First-principles data

| Formula | Space group | Case | Method | Remark | Result | experiment |
|---|---|---|---|---|---|---|
| La3AsS3 | R3c | - | hybrid DFT (HSE06) | - | calculated least direct gap 1.45 eV; calculated band gap with spin-orbit coupling 1.40 eV | - |
| cubic Pt8Ru8Sc15V | F-43m | - | DFT (r2SCAN) | the magnetic order is undecided | net magnetic moment 0.00 μB per atom | - |
| BiAuO2 | Pnma | - | DFT (r2SCAN) | - | net magnetic moment 0.00 μB per atom | - |
| rhombohedral dysprosium sesquioxide | R-3m | spin-unpolarized | DFT (r2SCAN) | 4f levels left out | calculated least direct gap 3.80 eV | Dy2O3 (Ia-3): band gap = 4.9 eV |
| monoclinic AuIrNi4TaTe2 (100) | C2/m | spin-unpolarized | DFT (r2SCAN) | - | surface energy 0.24 J/m² | - |
| triclinic As8Au2CuLa4 | P1 | - | DFT (r2SCAN) | - | net magnetic moment 0.00 μB per atom | - |
| cubic ordered Cd0.5Zn0.5In2Se2S2 (331) | F-43m | - | r2SCAN+rVV10 | may be polar | surface energy 0.66 J/m² | - |
| orthorhombic IrNiP6 | Pmmn | - | DFT (r2SCAN) | - | formation energy -0.51 eV per atom | - |
| Hf10Ge4Si8SbTe | Pmm2 | - | DFT (r2SCAN) | - | volume 17.9 Å³ per atom | - |
| B-ditantalum pentoxide | - | - | hybrid DFT (HSE06) | - | calculated band gap 4.73 eV | Ta2O5 (phase not stated): band gap = 4.0 eV (n-type) |
| orthorhombic C3Hf2Ta (010) | Immm | - | DFT (r2SCAN) | - | surface energy 1.74 J/m² | - |
| monoclinic Ir4SiTa (023) | P21/m | - | DFT (r2SCAN) | - | work function 5.22 eV | - |
| cubic CuNa3Te2 | I4132 | - | hybrid DFT (HSE06) | - | calculated band gap 3.01 eV | - |
| orthorhombic AgIn2Zr5 | Cmmm | - | DFT (r2SCAN) | - | net magnetic moment 0.00 μB per atom | - |
| RhIr4Cd2SiB2 | P4/mbm | - | DFT (r2SCAN) | - | density 14.53 g/cm³; cohesive energy 5.64 eV/atom; states at Fermi level 0.139 per eV per atom | - |
| orthorhombic Mg3S2Se | Immm | - | DD-RSH-CAM with spin-orbit coupling | - | calculated band gap 3.77 eV | - |
| tetragonal ordered Na3Sb0.5P0.5 | I41/amd | - | hybrid DFT (HSE06) | - | calculated least direct gap 1.14 eV; calculated band gap with spin-orbit coupling 1.04 eV; density 2.57 g/cm³; energy above competing phases 42 meV/atom | - |
| orthorhombic uranium boron carbide | P212121 | - | DFT (r2SCAN) | - | net magnetic moment 0.00 μB per atom | - |
| rhombohedral gadolinium(II) oxide | R-3m | - | r2SCAN+rVV10 | - | volume 18.8 Å³ per atom | - |
| orthorhombic SbSc3Te | Pnma | - | DFT (PBEsol) | - | density 5.45 g/cm³; energy above competing phases 55 meV/atom; states at Fermi level 0.89 per eV per atom | - |
| trigonal C17H23 (0001) | P-3 | - | r2SCAN+rVV10 | - | ionization potential 3.40 eV | - |
| Rb2Na4Ba6Sr3Te12 | P-3m1 | - | G0W0 with spin-orbit coupling | - | calculated band gap 3.23 eV | - |
| NbMn | Pm-3m | (211) surface, no spin | DFT (r2SCAN) | - | work function 3.66 eV | - |
| HfTa3Ir4Ge4H | Cm | no spin | DFT (r2SCAN) | - | density 13.46 g/cm³; cohesive energy 6.53 eV/atom | - |